bare Ru(0001), surface Ru atom (bonded to 9 Ru, and to O of the adsorbate; level with the adsorbate-free surface's top heavy atom; one of 2 alike) beside intact adsorbed acetone, coverage 0.99 per nm² by r2SCAN ΔSCF on r2SCAN+rVV10 geometries -> core-level Ru 3d5/2 binding energy (from the Fermi level, calibrated to one measured line) 279.72 eV, core-level Ru 3d5/2 binding-energy shift (relative to the substrate's own line) -0.28 eV, initial-state part of the Ru 3d5/2 shift (relative to the substrate's own line) -0.17 eV, final-state (screening) part of the Ru 3d5/2 shift (relative to the substrate's own line) -0.11 eV